Computed values

ilmenite-type sodium niobium oxide (R-3) by r2SCAN meta-GGA -> mean Bader charge (Na) 0.89 e, mean Bader charge (Nb) 2.81 e, mean Bader charge (O) -1.23 e
Li4CuCo5O12 (C2/m) by r²SCAN+U (remark: One compound that might be among its lowest competing phases, Cu5Co19O32 (structure by analogy, space group R3m, with 56 atoms in its primitive cell), went uncalculated, so the energy above the hull may be too low) -> energy above hull 67 meV/atom
CuLa6Zn5 (Immm) by r2SCAN meta-GGA -> plasma frequency 3.56 eV, rms Fermi velocity 3.73 ×10⁵ m/s, resistivity times mean free path 16.7 ×10⁻¹⁶ Ω m², lowest plasma frequency 3.24 eV, highest plasma frequency 3.81 eV, resistivity times mean free path along best axis 14.8 ×10⁻¹⁶ Ω m²
AlCuHg2S4 (I-4) by r2SCAN meta-GGA -> mean electron mass 0.13 electron masses
Zr3ZnS (Cmcm) by r2SCAN meta-GGA -> permittivity at 633 nm (ε1) 1.1, permittivity at 633 nm (ε2) 19
Cu2Y3Zn9 (Immm) by r2SCAN meta-GGA -> plasma frequency 3.92 eV, rms Fermi velocity 4.53 ×10⁵ m/s, resistivity times mean free path 16.3 ×10⁻¹⁶ Ω m², lowest plasma frequency 3.54 eV, highest plasma frequency 4.51 eV, resistivity times mean free path along best axis 13.5 ×10⁻¹⁶ Ω m²
C11H20AuClN2 (C2/c) by r²SCAN+rVV10 -> energy of formation -0.16 eV per atom
Br6KTiV (C2/c) by r²SCAN+U+rVV10 -> net moment 0.44 μB per atom